Computed values

Within LDA, Hf₀.₅Zr₀.₅O₂ in the polar orthorhombic Pca2_1 structure with Al replacing 3.12% and Sc replacing 3.12% of the cations, charge-balanced by vacancies on 1.56% of the O sites (fully relaxed, one Hf₁₅Zr₁₅AlScO₆₃ special quasirandom structure (SQS), single-domain, x_1 along the long axis and x_3 along P, with P referenced to fluorite) (remark: not checked against measurements) is found to have a stiffness matrix element C11 of 376 GPa, a stiffness matrix element C22 of 393 GPa, a stiffness matrix element C33 of 390 GPa, a stiffness matrix element C23 of 134 GPa, a stiffness matrix element C13 of 121 GPa and a stiffness matrix element C12 of 153 GPa.